DFT results

orthorhombic SnNiAgS4 [Imma, orthorhombic] by DFT (r2SCAN) -> formation energy from the elements -0.4 eV per atom
monoclinic PdMg12Ca16 [Cm, monoclinic] by DFT (r2SCAN) -> formation energy from the elements -0.1 eV per atom
Mg4Ag3Ga4 [C2/m] by DFT (r2SCAN) -> formation energy from the elements -0.1 eV per atom
hexagonal Zr4PN2S [P-6m2, hexagonal] by DFT (r2SCAN) -> formation energy from the elements -1.7 eV per atom